compound	space group	case	functional	calculated min. direct gap [eV]
Cs2AcCl5	Cmcm	no spin	DFT-PBE	4.95